Within DFT (r2SCAN), hexagonal close-packed aluminium ([1-100], [0001] shear strain component = +3.6%) is found to have a DOS within ~0.2 eV of EF of 0.389 states/eV per atom, a mean carrier speed at the Fermi energy of 14.87 10⁵ m/s and a shear stress τ of 0.986 GPa.

AgCuO2 (C2/m) was studied in DFT (LDA), where its DOS within ~0.2 eV of EF equals 0.337 states/eV per atom and its mean carrier speed at the Fermi energy equals 2.264 10⁵ m/s.

Nb2GaC MAX phase (P63/mmc) was studied in GAM, where its DOS within ~0.2 eV of EF equals 0.402 states/eV per atom.

MgIn8 (I4/mmm, no. 139) was studied in WC (remark: doubtful), where its DOS within ~0.2 eV of EF equals 0.398 states/eV per atom.

Ag3Bi (Pmmn, no. 59) (using the Ag3Sb cell parameters) was studied in optB88-vdW, where its DOS within ~0.2 eV of EF equals 0.280 states/eV per atom.

Ta2CrFe (Fm-3m, no. 225) was studied in DFT (PBEsol), where its DOS within ~0.2 eV of EF equals 0.500 states/eV per atom and its mean carrier speed at the Fermi energy equals 3.025 10⁵ m/s.

HfIrGa (F-43m, no. 216) (using the HfIrSn cell parameters) was studied in hybrid DFT (HSE06), where its DOS within ~0.2 eV of EF equals 1.316 states/eV per atom and its mean carrier speed at the Fermi energy equals 2.942 10⁵ m/s.

LaPdCuZn (R3m) (-2.4% biaxial strain in the (11-20) plane) was studied in r2SCAN+D3(BJ)-ATM+SOC, where its DOS within ~0.2 eV of EF equals 0.539 states/eV per atom, its mean carrier speed at the Fermi energy equals 5.198 10⁵ m/s and its mean in-plane stress (negative in compression) equals -3.303 GPa.

Within DFT (r2SCAN), Si4C3Ge (P-43m) (+1% biaxial strain in the (001) plane, other dimensions held) is found to have a DOS within ~0.2 eV of EF of 0.102 states/eV per atom, a total energy per atom referenced to zero strain of 2.958 meV per atom and a mean in-plane stress (negative in compression) of 3.793 GPa.

Within DFT (PBEsol), BaAl2H2 (P-3m1, no. 164) is found to have a DOS within ~0.2 eV of EF of 0.064 states/eV per atom, an arithmetic mean of the Voigt and Reuss shear moduli of 38.54 GPa, a Hill-averaged Young's modulus of 89.01 GPa, an elastic constant C11 of 120.3 GPa, an elastic constant C12 of 24.40 GPa and an elastic constant C13 of 22.25 GPa.

Y2CuAl3 (P3m1, no. 156) was studied in PBEsol+SOC, where its DOS within ~0.2 eV of EF equals 0.474 states/eV per atom.

molybdenum hemicarbide (P-3m1, no. 164) was studied in optB88-vdW, where its DOS within ~0.2 eV of EF equals 0.507 states/eV per atom and its mean carrier speed at the Fermi energy equals 6.081 10⁵ m/s.

Within DFT (PBEsol), LaIrAs (I4_1md, no. 109) (biaxially strained by +1% in the (100) plane) is found to have a DOS within ~0.2 eV of EF of 0.570 states/eV per atom, a total energy per atom referenced to zero strain of 2.273 meV per atom and a mean in-plane stress (negative in compression) of 1.676 GPa.

Within BEEF-vdW, Ta3As (Pm-3n) is found to have a DOS within ~0.2 eV of EF of 0.473 states/eV per atom, an arithmetic mean of the Voigt and Reuss shear moduli of 87.99 GPa, a Hill-averaged Young's modulus of 228.7 GPa, an elastic constant C11 of 348.6 GPa, an elastic constant C12 of 111.2 GPa and an elastic constant C44 of 71.89 GPa.

Hf2V3Pt (R-3m, no. 166) (+0.75% strain applied along the [0001] axis) was studied in r2SCAN+D3(BJ), where its DOS within ~0.2 eV of EF equals 0.752 states/eV per atom, its total energy per atom referenced to zero strain equals 0.637 meV per atom and its σ_uniaxial (tensile > 0) equals 1.839 GPa.

Within DFT (PBEsol), Mn4SSe3 (Cm, no. 8) (using the Zn4SSe3 cell parameters) is found to have a DOS within ~0.2 eV of EF of 0.697 states/eV per atom, a spin polarization ratio near the Fermi energy of -25.33 % and a maximum local spin moment of 4.010 μB.